Calculated properties

In3GaP3As (Pmm2, no. 25) by MS0 (remark: doubtful: it includes the strain energy of another functional's geometry) -> formation energy -0.3 eV/atom
SrMg3La2 (P4/mmm, no. 123) by MACE-MPA-0 (machine-learned potential) -> formation energy -0.1 eV/atom